Ba6Sb2AsN (P21/c, no. 14)
functional: HSE06
calculated smallest direct gap: 1.37 eV
calculated energy gap including spin-orbit interaction: 1.35 eV
calculated SOC-corrected minimum direct gap: 1.35 eV

CaWBO5 (C2/c)
functional: HSE06
largest sphere-integrated W moment magnitude: 0.41 μ_B